Formula, Space group, Case, Method, Remark, Result
HMe-amd adsorbed on Al/Ir-terminated IrAl(110), -, "HMe-amd: N,N'-dimethylacetamidine", rev-vdW-DF2, -, "shortest adsorbate-to-substrate N–Al bond distance 1.99 Å; shortest adsorbate-to-substrate N–Ir bond distance 2.21 Å; shortest adsorbate-to-substrate C–Ir bond distance 2.15 Å; r_max(C–N), adsorbate-internal bonds 1.55 Å; r(C–C) within the adsorbate 1.53 Å"
2H-tungsten(IV) sulfide, #194, "Al_W, at the chemical-potential limit giving the lowest formation energy, Δμ(Al) = -3.15 eV, Δμ(W) = -2.74 eV (elemental references)", r²SCAN+rVV10 with HSE06 band edges, a lower state may be missing; not checked against measurements, charge-state 0 formation energy (EF at the VB maximum) 3.40 eV; charge-state -1 formation energy (EF at the VB maximum) 3.78 eV; defect formation energy E^f for a mid-gap Fermi level 2.99 eV
underdense amorphous InGaZnO4 of density 5.53 g/cm³, -, "O atom (bonded to 1 In, 1 Ga and 1 Zn; 3.62 Å from the defect) at interstitial H (charge -1; as a hydroxyl; nearest metals In at 2.5 Å, Ga at 2.6 Å, In at 2.8 Å, In at 2.8 Å and Zn at 2.9 Å)", HSE06 on r²SCAN geometries, "such values missed their lab check; a learned potential made the glass; it may ionize in a larger cell; metals trap two of the electrons, and in HSE06 such forms are almost never as stable as charge +1", C_Q (e²qQ/h) of ¹⁷O 4.50 MHz
iridium, #225, Al_Ir, DFT-r2SCAN, not checked against measurements, heat of solution of Al from bulk aluminum -1.67 eV
a-In–Ga–Zn–O with cation ratio In:Ga:Zn = 3:1:1, -, "In atom (neighbours O at 2.12, 2.18, 2.19, 2.23, 2.25 and 2.30 Å; nearest metal Zn at 3.10 Å; 4.81 Å from the defect) at an O vacancy (charge +1; the missing O was bonded to 1 In and 3 Zn; nearest metals In at 2.1 Å, Zn at 2.2 Å, Zn at 2.5 Å, Zn at 2.7 Å and Zn at 3.3 Å)", DFT-r2SCAN, not checked against measurements; a learned potential made the glass; it may ionize in a larger cell; this method's Ga and In couplings were 30 to 70% too small in two measured radicals; the isotropic part lacks core polarization; this form is never the stable one in HSE06, isotropic hyperfine constant A_iso of ¹¹⁵In 185 MHz; ¹¹⁵In A-tensor principal value (smallest by absolute value) 183 MHz; ¹¹⁵In hyperfine coupling tensor principal component (intermediate in magnitude) 183 MHz; largest-magnitude eigenvalue of the In-115 hyperfine matrix 188 MHz
gas-phase reaction Hf(CH3O)(MeCp)2(CH3) + cyclo[OSiH2OSiH2] → Hf(OSiH2OSiH2CH3)(CH3O)(MeCp)2, -, second reactant: a molecular model of a siloxane ring of two Si; surface modeled: silica, ωB97M-V//ωB97X-D3(BJ), not checked against measurements, 298 K reaction enthalpy -215.5 kJ/mol; Gibbs free energy of reaction at 100 °C and 1 bar -152.5 kJ/mol; Gibbs free energy of reaction at 200 °C and 1 bar -134.5 kJ/mol; Gibbs free energy of reaction at 300 °C and 1 bar -116.4 kJ/mol; Gibbs free energy of reaction at 400 °C and 1 bar -98.4 kJ/mol
the reaction CH2OH* → HCHO* + H* on Co/Si-terminated CoSi(100), -, -, harmonic transition-state theory on rev-vdW-DF2, this method missed its lab check on barriers, "log10 of the rate constant of the forward reaction in s⁻¹ at 200 °C 8.5; log10 of the rate constant of the forward reaction in s⁻¹ at 300 °C 9.2; log10 of the rate constant of the forward reaction in s⁻¹ at 400 °C 9.8; common logarithm of the rate constant of the back reaction in s⁻¹ per site, at 300 °C and unit coverages 5.2"
diamond cubic Si, Fd-3m, "In on Si's site, charge -1, no free-carrier scattering, 1e20 defects/cm³", HSE06 (partly with r²SCAN force constants) + T-matrix and Boltzmann transport, the same calculation in r2SCAN missed its lab check on dopants that give free carriers, average phonon-defect scattering rate at 1 THz due to the mass difference only 0.29 ns⁻¹; average phonon-defect scattering rate at 1.5 THz due to the mass difference only 2.0 ns⁻¹; average phonon-defect scattering rate at 2 THz due to the mass difference only 11 ns⁻¹; average phonon-defect scattering rate at 3 THz due to the mass difference only 290 ns⁻¹; average phonon-defect scattering rate at 4 THz due to the mass difference only 90 ns⁻¹; average phonon-defect scattering rate at 6 THz due to the mass difference only 59 ns⁻¹
"Si2H6 on θ-TaN(0001), clean Ta-terminated slab", -, "undissociated, 1.12 molecules/nm²", r²SCAN+rVV10, "partly dissociated, with a bond stretched by over 18%; the surface is metastable, as it has a lower form; at best metastable, as a reacted form is lower in r2SCAN+rVV10; some Bader basins are ill defined", net Bader charge of the adsorbate -1.68 e
theta-copper dialuminide, #140, Fe_Al, RPBE, not checked against measurements, "V_rel -5.3 Å^3; site-projected magnetic moment at the solute, μ_solute 2.6 Bohr magnetons; change in total magnetic moment due to the defect 2.8 Bohr magnetons; dE_f/dε for biaxial strain in the (001) plane, tension positive 9 meV/%; dE_f/dε (uniaxial stress ∥ [100], tensile ε > 0) 3 meV/%"
non-crystalline AlN, -, "reaction Al-N + NH3 → Al-NH2 + H-N of one molecule with one Al-N bond, single 2.06 Å bond chosen for low ETS, 5 N around the attacked Al and 4 Al around the leaving N, whose other bonds make 99°, 116° and 137° with this one", rev-vdW-DF2 on r²SCAN+rVV10 geometries, "barely checked against measurements; a learned potential made the glass; other bonds change too; probably about 0.2 eV too low, to judge by coupled cluster on molecules; the search is unsure in glasses with a metal; includes the molecule's move from another atom, where it may react more easily; next to no barrier is left with zero-point energy", activation energy relative to the molecule's lowest-energy state next to the bond 0.05 eV
a free-standing (110) film of 4 cation layers cut from rutile (P42/mnm) TiO2, -, "in-plane lattice relaxed, with areas as cut, bare", HSE06 on r²SCAN+rVV10 geometries, not checked against measurements; the k-mesh can miss a band edge, E_vac − E_CBM(bulk) averaged over both faces 4.82 eV
β-Si3N4(0001) with 6.0 NH2 and 6.0 NH per nm², -, "etch step (*N)2(*NH)SiF + SF4(g) → (*N)2SiF2 + *NH(SF3) (SF4 breaking the Si-N back bond (to *NH)), 1.50 nm² cell", r²SCAN+rVV10, -, bond length of the newly formed Si–F bond in the product state 1.67 Å; bond length of the newly formed N–S bond in the product state 1.61 Å
reaction Ru(acac)2(CO)2* + O* → Ru(CH3C(O)CHC(CH2)O)(acac)(CO)2* + OH* on Ru(0001), -, acac: acetylacetonate, harmonic transition-state theory on optB88-vdW//rev-vdW-DF2, the same calculation in rev-vdW-DF2 missed its lab check on barriers, "log10 of the forward rate constant in site⁻¹ s⁻¹ at 200 °C and unit coverages 1.9; log10 of the forward rate constant in site⁻¹ s⁻¹ at 300 °C and unit coverages 3.9; log10 of the forward rate constant in site⁻¹ s⁻¹ at 400 °C and unit coverages 5.3; common logarithm of the rate constant of the back reaction in s⁻¹ per site, at 300 °C and unit coverages -3.9"
palladium monosilicide, #62, "random distribution of palladium vacancies, concentration 12% on the palladium sublattice, 6.2 per 100 sites overall", DFT-PBEsol, "a cell changed shape, which a film might not allow", d_min(Pd–Pd) 2.79 Å; minimum Pd–Si nearest-neighbor distance 2.35 Å; d_min(Si–Si) 2.42 Å
Ru(CH3CH(CH2)CH3)F4(ad) → RuF4(ad) + CH3CH(CH2)CH3(ad) on RuAl(100) (Al-terminated), -, -, r²SCAN+rVV10//rev-vdW-DF2, "the same calculation in rev-vdW-DF2 missed its lab check; only an estimate, as no saddle converged", activation energy from the adsorbed reactant 1.60 eV
"SiO2 (amorphous, Si-CH3 coverage 4.1 nm⁻²)", -, "O atom (in O2; bonded to O, and to C of the surface) of reacted O3 (split into CH3O (with CH3 from the slab, with no bond to the surface) and O2 (on C and Si)), surface coverage 0.69 nm⁻²", HSE06 ΔSCF on r²SCAN+rVV10 geometries, "its lab check passed, but had no case like this; one small patch, and a learned potential made the glass; other products may be lower; less sure, as electrons probably drifted into a level that the hole pulls down", O 1s XPS binding energy referred to the vacuum level of the surface before adsorption and calibrated to a single measured peak 538.79 eV; O 1s chemical shift referenced to the substrate's own O 1s line 1.51 eV
dissociation of adsorbed CH3O into CH3* and O* on Si-terminated C54 TiSi2(111), -, -, optB88-vdW//rev-vdW-DF2, not checked against measurements, ΔE of reaction with adsorbates at infinite separation -0.95 eV
amorphous indium gallium oxide with an atomic In:Ga ratio of 3:1, -, "O atom (of a hydroxyl; neighbours In at 2.10 Å (which has 5 O), In at 2.24 Å (6 O); H at 0.982 Å; 0.98 Å from the defect) at interstitial H (charge -1; as a hydroxyl; nearest metals In at 2.5 Å, In at 2.5 Å, In at 2.8 Å, In at 3.0 Å and In at 3.1 Å)", HSE06 ΔSCF on r²SCAN geometries, "a learned potential made the glass; it may ionize in a larger cell; metals trap two of the electrons, and in HSE06 such forms are almost never as stable as charge +1; includes a lasting rearrangement of the glass; without the cell's charged background, about 0.2 eV higher per unit of positive charge", O 1s core-level binding energy shift relative to the O average in the defect-free film 0.53 eV
pristine Cu(111), -, "gain peak (mostly the bend of NH bonded to C and two Cu) in the infrared difference spectrum (after less before, reacting groups only, field normal to the surface, 20 cm-1 line width) of the step aniline → NHPh* + H* (aniline dissociates at a bond to H), 0.9 nm² per periodic cell", r²SCAN+rVV10, such values missed their lab check in r2SCAN+rVV10; the product may have lower forms, harmonic frequency 1207 cm⁻¹
"slab model of the orthorhombic Pca21 Hf0.5Zr0.5O2 (101) surface (free-standing, 8 cation layers)", -, "polar axis: c, ordering: alternate Hf/Zr planes, surface substitution: O → 2 F, count on each face: 3 per 37 Å² cell", one-shot HSE06 on r²SCAN+rVV10 orbitals and geometries, this method missed its lab check; the k-mesh can miss a band edge, ionisation energy from the bulk band edge (polarisation's positive face) 9.65 eV; bulk-referenced ionization potential of the negatively polarized surface 10.61 eV
nonpolar orthorhombic Pbcn polymorph of HfO2 at an Ti cation fraction of 6.25%, -, "epitaxially strained to the (001) plane of the polar phase at -3% biaxial strain, in its own lowest-energy orientation, single Hf30Ti2O64 SQS", HSE06 on r²SCAN+rVV10 geometries, not checked against measurements, computed Eg (counting any defect levels) 5.35 eV
Cl⁺ fragment ion production via e⁻ + GeCl3(NC4H8) → GeCl2(NC4H8) + Cl⁺ + 2e⁻ in the gas phase, -, ligand: pyrrolidino, ωB97M-V//ωB97X-D3(BJ), not checked against measurements, thermodynamic energy threshold E_thr at 0 K 16.81 eV
"breaking of the Ge-Si bond in a cluster model of SiGe, Ge(SiH3)2(OH)-SiH3, on reaction with HF2⁻ in the aqueous phase", -, "adduct-free direct pathway, 1 M etchant, 3 added explicit waters", LC-ωPBE-D3(BJ)/SMD//B3LYP-D4, this method missed its lab check; a structure keeps a stray imaginary mode, free-energy barrier from the separated reactants at 25 °C for forming Ge–F and breaking Ge–Si with 2 H transfers 163.2 kJ/mol
polar orthorhombic hafnium(IV) oxide, #29, "H_i, lowest-energy structure taken separately for each charge", DFT-HSE06, not checked against measurements, "change in defect formation energy at -1.5% volumetric strain under hydrostatic deformation, charge state -1, Fermi level at the VBM 68 meV; change in defect formation energy at +1.5% volumetric strain under hydrostatic deformation, charge state -1, Fermi level at the VBM -62 meV; formation energy at -2% (001) biaxial strain relative to the unstrained crystal, charge state -1, Fermi level at the valence band maximum -12 meV; formation energy at +2% (001) biaxial strain relative to the unstrained crystal, charge state -1, Fermi level at the valence band maximum -62 meV; formation energy relative to the unstrained crystal at -1% strain under [100] uniaxial stress, charge -1, Fermi energy at the valence band edge -38 meV; formation energy relative to the unstrained crystal at +1% strain under [100] uniaxial stress, charge -1, Fermi energy at the valence band edge 34 meV"
5-atom Ta cluster on bare β-Mo2N(001), -, most stable 3D or vertical isomer, DFT-PBEsol, -, "shortest Ta-Ta distance in the cluster 2.56 Å; d_min(N_surf) 2.00 Å; overall charge state of the cluster from Bader charge analysis 1.45 e; μ_spin(cluster), Hirshfeld 0.0 Bohr magnetons; E_adh, frozen free-cluster reference (positive = bound) 18.56 eV"
interstitial H in a TiN(001)/a-ZrO2/TiN(001) stack, -, "8.4 Å from the electrode surface plane at interface 1, inside amorphous ZrO2, 8.6×10¹³ cm⁻²", DFT-r2SCAN, one site in one model; includes a wider rearrangement of the stack; only one void was searched; not checked against measurements, "formation energy at the Fermi energy of the electrode, using the H2 molecule as the chemical potential reference -0.64 eV"
pristine W(110), -, "reaction HfCl4 → HfCl3* + Cl* at a full inhibitor layer of CF3COOH (bound by CF3COOH → C2OF3* + O* + ½ H2; 3.4 per nm²), less one molecule per cell,, 1.48 nm² surface unit cell, gas-phase pressure of 10 Pa", transition-state theory on r²SCAN+rVV10, "not checked against measurements; an unconfirmed saddle; the product can fall back, so it assumes a further step that takes 1 s; with estimated vibrations", "log10(net TOF / s⁻¹) at 150 °C, without competing reactions 4.2; log10(net TOF / s⁻¹) at 250 °C, without competing reactions 4.1; log10(net TOF / s⁻¹) at 350 °C, without competing reactions 2.8"
the gas-phase dissociative ionization e⁻ + MoBr2(CO)2 → MoBr2(CO)⁺ + CO + 2 e⁻, -, -, r²SCAN-D4//ωB97X-D3(BJ), not checked against measurements, thermodynamic energy threshold E_thr at 0 K 10.13 eV
HfCuGe2, P4/nmm, r2SCAN structure, PBEsol + Boltzmann transport with a constant relaxation time, the same calculation in r2SCAN missed its lab check on Hall coefficients for a constant mean free path, "ordinary RH at 295 K (H ∥ a, low-field limit, negative if electron-like) 4.24 ×10⁻¹⁰ m³/C; ordinary Hall resistivity per unit field ρH/B at 295 K for weak B along c (negative for electron-like conduction) 0.024 ×10⁻¹⁰ m³/C; orientation-averaged normal Hall coefficient at 295 K (low field, negative for n-type conduction) 2.83 ×10⁻¹⁰ m³/C"
4H-carborundum, -, "Ta_Si, lowest-energy structure taken separately for each charge", DFT-HSE06, a charge isn't stable at this strain; not checked against measurements, "CTL (0/-1) referenced to the valence band edge, -2% in-plane biaxial strain on (001) 3.111 eV; defect level E(0/-1) − Ev in the most stable orientation, uniaxially stressed along [100] to -1% strain 3.071 eV"
reaction Ni(dmap)2* → Ni(CH3N(CH3)CHCH(CH3)O)(dmap)* + H* on Ni/Si-terminated NiSi(111) precovered with 2.6 Si per nm², -, "1.54 nm² cell, dmap: 1-dimethylamino-2-propoxide", rev-vdW-DF2, this method missed its lab check on clean surfaces' barriers; it binds differently on the clean surface, "ETS(covered) − ETS(clean), both relative to the gas phase 1.01 eV"